Simulation summary

B3LYP-D4/C-PCM with no outer waters predicts that aqueous-phase [Sn(NH$_{3}$)$_{3}$(H$_{2}$O)$_{2}$]2+ (roughly square pyramidal, singlet) has a shortest bond length from Sn to ammonia of 2.311 Å, a longest bond length from Sn to ammonia of 2.375 Å, a shortest bond length from Sn to water of 2.794 Å and a longest bond length from Sn to water of 2.808 Å.